Simulation summary

[r²SCAN] TaRu4Al3 in No. 123: theoretical band gap = 0.00 eV
[MACE-MPA-0 (machine-learned potential)] W6PtRh in No. 123: C44 = 92.38 GPa, polycrystalline Poisson's ratio ν (Hill average) = 0.384, longitudinal acoustic velocity (polycrystalline average) = 4.500 km/s, polycrystalline shear wave velocity = 1.950 km/s, Debye temperature derived from elastic moduli = 262.4 K